Simulation summary

| Compound | Symmetry | Case | Functional | Result | measured |
|---|---|---|---|---|---|
| TiSi2 | - | (001) film, about 8 Å thick, with Hf for the outermost Ti | PBEsol | average nearest-neighbour interatomic distance 2.565 Å; thickness between the outermost atoms 6.740 Å; distance from a substituent to the closest unsubstituted atom of the slab 2.685 Å | - |
| rock salt cadmium selenide(0 0 1) | - | 8.6-Å-thick slab | PBE | average nearest-neighbour interatomic distance 2.824 Å; slab thickness d between the centres of the outermost atoms 5.820 Å; shortest interatomic distance 2.775 Å | - |
| CN3Zr4 | R-3m | neutral N on the C site (NC), 32 atoms/cell | PBE | average outward relaxation of the first-neighbor shell around the defect 0.006 Å; largest atomic shift in the host crystal 0.021 Å | - |
| As3K4Mg4Sb | I4mm | - | PBEsol | CBM effective mass 0.14 m0 | - |
| selenium | C2 | - | PBEsol | lattice constant a 6.956 Å; unit cell dimension b 4.019 Å; c 5.127 Å; mass per unit volume 5.490 g cm⁻³; average nearest-neighbour interatomic distance 2.443 Å; Se–neighbour distance averaged over the 2 closest atoms 2.443 Å | Se (grey, P3121): density = 4.8 g/cm³ (298 K) |
| NiPtSi2(1 0 0) | Pmn21 | 5.2-Å-thick slab | PBE | WF 4.52 eV | - |
| orthorhombic platinum silicide | Pnma | - | WC | density of states N(E) averaged over approximately E_F ± 0.4 eV 0.243 states/eV per atom | - |
| LN-type zinc metatitanate | - | - | rigid-ion Morse (force field) | cell volume per atom 10.1 A^3/atom | - |
| Zr2TiNbN4 | C2/m | (010) surface, 6.3 Å film | PBEsol | density of states N(E) averaged over approximately E_F ± 0.2 eV 0.493 states/eV per atom | - |
| Au2Y3 | - | (100)-oriented slab, approximately 8 Å thick | PBE | WF 3.45 eV | - |
| rock salt cesium iodide(1 1 0) | - | 10.8-Å-thick slab | HSE06@PBE | electron affinity 1.38 eV | CsI (Pm-3m): electron affinity = 0.1 eV |
| Sn3S2Se3Te | - | P substituting for Se (site 2 of 3) in a sheet, 1 in 9 | PBE | lattice constant a 3.800 Å; unit cell dimension b 20.06 Å; thickness between the outermost atoms 3.628 Å; avg. dopant–NN distance (3 neighbors) 2.591 Å; relative change in area per atom -1.263 % | - |
| potassium chloride(1 1 0) | - | 11.0-Å-thick slab | PBEsol | calculated E_g (direct) 4.427 eV | bulk KCl (rock-salt, Fm-3m): band gap = 8.5 eV (approximate) |
| ordered Mg0.75Zn0.25O(0 1 0) | C2/m | 4.5-Å-thick slab | PBEsol+D3(BJ) | ionization potential 3.98 eV | - |
| MoS2Se2W | P3m1 | neutral Mo vacancy defect (VMo), 24-atom supercell, referenced to the pure elements | rev-vdW-DF2 | defect formation energy 5.62 eV | - |
| AlMoTi2(1 1 0) | Fm-3m | 4.4-Å-thick slab | PBEsol | density of states N(E) averaged over approximately E_F ± 0.2 eV 1.565 states/eV per atom | - |